[LDA] perovskite SrTiO3:Hf (1 Hf_Ti per 8 f.u.), stress-free (remark: not checked against measurements): excess energy over a mechanical mixture of 0.875 perovskite SrTiO3 and 0.125 perovskite SrHfO3 = 41.5 meV per formula unit